Q: What does WC give for Fe6SiGe2 [P-62m, no. 189]?
A: The volume per atom is 11.9 A^3/atom.

Task: estimate the r2SCAN+D3(BJ) result for Lu substituting for In (6-fold site) in In3Se4 [R-3m] (1 in 12).
Answer: density of states N(E) averaged over approximately EF ± 0.4 eV 0.200 states/eV per atom